First-principles data

RhAl intermetallic in Pm-3m, Nb impurity, rich limits set by the pure elements or spontaneous vacancies, ignoring other compounds by RPBE on r2SCAN geometries (remark: the same calculation in r2SCAN missed its lab check; this route is in doubt) → equilibrium Ea for Rh-vacancy-assisted diffusion from the ground-state site, Rh-rich 7.13 eV, equilibrium activation energy Q for diffusion via Rh vacancies in the Al-rich limit, measured from its lowest-energy site 3.14 eV